K6H2ClF3 in Cm was studied in HSE06, where its mean distance d$_{avg}$ of the 6 nearest atoms from the K site equals 2.826 angstrom.
Within r2SCAN, K$_{2}$YAsO$_{4}$ in #10 is found to have a mean distance d$_{avg}$ of the 6 nearest atoms from the K site of 2.734 angstrom.
Within PBEsol, K4HClBr2 in P2/m is found to have a mean distance d$_{avg}$ of the 6 nearest atoms from the K site of 3.151 angstrom.